Calculated properties

Formula	Space group	Case	Functional	Result
β-Ta2N	-	Se dopant on a N site (Se_N) (site 2 of 2), 1 of 9 replaced	LDA	density of states within about 0.4 eV of the Fermi level 0.436 states/eV per atom
HfAgZn	P-6m2	(11-20)-oriented surface, 11.3 Å slab	vdW-DF3-opt2	density of states within about 0.2 eV of the Fermi level 0.858 states/eV per atom